ordered Sn₀.₂₅Ge₀.₇₅Se (space group #8); RPBE; calculated smallest direct gap 0.335 eV